Crystal	Space group	Case	Functional	Remark	Defect formation enthalpy ΔHf [eV]
La3Pt2	R-3, rhombohedral	neutral platinum on the lanthanum site (14-fold site), La-rich limit, 30-atom supercell	MACE-MPA-0 (machine-learned potential)	-	1.42
Ca2Ni3CuGa4	P-4m2, tetragonal	neutral nickel vacancy defect (5-fold site), 30-atom cell, chemical potentials of the pure elements	PBEsol	-	0.75
InAl5	P4/mmm	neutral Al vacancy (site 3 of 3), 54-atom cell, In-rich	r2SCAN	-	0.31
Na2LiCoH6	P-3m1	neutral O interstitial, 60-atom cell, from the pure elements	HSE06	-	-2.63
InAuNiSn	P3m1, trigonal	neutral indium self-interstitial, 36-atom cell, chemical potentials of the pure elements	PBEsol	-	0.84
Nb2NiAl3	P63/mmc, hexagonal	neutral aluminum on the nickel site, 36-atom cell, chemical potentials of the pure elements	MACE-MPA-0 (machine-learned potential)	-	0.84
ordered In0.6Ga0.4P	Imm2, orthorhombic	neutral gallium on the phosphorus site (site 1 of 3), 30-atom cell, chemical potentials of the pure elements	r2SCAN+D3(BJ)-ATM	doubtful: it includes the strain energy of another functional's geometry	2.58
Au4CuSn3	P-6m2, hexagonal	neutral copper on the tin site (site 1 of 2), 32-atom cell, chemical potentials of the pure elements	HSE06	doubtful: it includes the strain energy of another functional's geometry	0.82
ordered Sn0.25Si0.25Ge0.5	P1, triclinic	neutral germanium vacancy defect (site 3 of 8), 32-atom cell, chemical potentials of the pure elements	SCAN	doubtful: it includes the strain energy of another functional's geometry	2.04
Pt3SeS3Te2	P3m1	neutral Li interstitial, 36-atom cell, from the pure elements	vdW-DF-C09	doubtful: it includes the strain energy of another functional's geometry	-0.87
Ca3Pt7Al2	C2/m, monoclinic	neutral calcium vacancy defect (20-fold site), 36-atom cell, chemical potentials of the pure elements	OFR2	doubtful: it includes the strain energy of another functional's geometry	2.51
Ti6Al7	R-3m	neutral Al vacancy (6-fold site), 52-atom cell, Ti-rich	r2SCAN	-	1.08
ordered W0.75Mo0.25	C2/m, monoclinic	neutral tungsten vacancy defect (site 2 of 3), Mo-rich limit, 32-atom supercell	PBEsol	doubtful	3.32
In8P5As2Sb	Amm2	neutral H interstitial, 32-atom cell, from the pure elements	r2SCAN+SOC	doubtful: it includes the strain energy of another functional's geometry	1.31
GaAlBP3	P3m1	neutral B-on-Ga antisite, 54-atom cell, from the pure elements	PBEsol	-	0.21
HfGaS	P4/nmm, tetragonal	neutral gallium vacancy defect, 24-atom cell, chemical potentials of the pure elements	HSE06	doubtful: it includes the strain energy of another functional's geometry	1.42